crystal, case, method, remark, Ea from the adsorbed state [eV], transition-state energy relative to the separated reactants [eV], reverse activation energy [eV], "overall activation energy, taken as the largest climb from any state to a later one [eV]"
adsorbate-free Ni(111), "etch step NF3(g) → 2 F (each on 3 Ni) + NF (on 3 Ni) (NF3 breaking its N-F bond), 0.83 nm² cell", RPBE//r2SCAN+rVV10, not checked against measurements, 0.08, 0.50, 4.33, 0.50